When Ni12PtSb3 [P4/mmm] is calculated with DFT-r2SCAN, the Fermi-level density of states is 0.86 per eV per atom.
We ran DFT-r2SCAN on Ir5 Y4 Zr1 [P4/mmm] and found that its Fermi-level density of states is 0.37 per eV per atom.